Simulation summary

compound	space group	system	theory	remark	theoretical energy gap [eV]	measured
Ba2MnZn2As2O2	I4/mmm	opposite spins on successive (001) layers	PBEsol+SOC	-	0.00	-
HfMnAu6	C2/m	+3.6% axial strain along [010] at fixed cross-section	HSE06	-	0.00	-
Lu3PBi2	P-3m1	ε_biax = -0.75% in the (0001) plane	HSE06	-	0.00	-
Sr3In2O4Te2	R-3m	-	rVV10	-	0.00	-
MgCd2Zn3S6	P3m1	ε_biax = -1% in the (11-20) plane	HSE06	-	2.59	-
SrGa2As2	P63/mmc	-	HSE06	-	0.37	-
TeSe	P63/mmc	-	HSE06	-	0.00	Se0.5Te0.5 (alloy, P3121): optical gap 0.75 eV (approximate, nominal composition, optical absorption)
RuRh3Co2	P3m1	-	PBEsol	-	0.00	-
SrCa2Te3	C2/c	-	HSE06	-	2.38	-
thortveitite-type Zn2V2O7	-	-	HSEsol	-	3.84	-
GaBPAs	R3m	ε_biax = -1.2% in the (0001) plane	optB88-vdW	-	0.77	-
Ti4InN2S	P-6m2	-	HSEsol	-	0.00	-
Mg2Zn3STe4	R3m	-	HSE06	-	1.62	-
HfRhSn	Pnma	-	HSE06	-	0.00	-
Au3AgIn3Sb2	I-4m2	ε_biax = -1% in the (110) plane	r2SCAN+SOC	-	0.00	-
ordered Sc0.6Al0.4N	I-4m2	-	r2SCAN	-	2.40	-
PbHg2BeTe4	R3m	-	HSE06	-	0.71	-
Bi2GeO5	Cmc21	+3% biaxial strain in the (001) plane, other dimensions held	HSE06	-	3.82	Bi2GeO5 (orthorhombic, Cmc21): optical gap 3.35 eV (powder, nanostructure, from absorption edge near 370 nm, nanosheet microflowers, UV-vis diffuse reflectance)
Ca2NiAu3Ga4	P-4m2	ε_biax = +2.4% in the (100) plane	r2SCAN	-	0.00	-
Nb2Ru3Sn2	R3m	-	WC	doubtful: the gap is so narrow that the bands may be crossed or inverted	0.05	-
Fr2As3	Fmmm	-	PBEsol	-	0.29	-
Hf6Ga2C	P4/mmm	on the lattice of Ti6Ga2C	AM05	-	0.00	-
CoRhAu	P4/nmm	-	PBEsol+SOC	-	0.00	-
C20H18	C2	ε_biax = +2.4% in the (001) plane	SCC-DFTB+LJ (tight binding)	-	3.64	-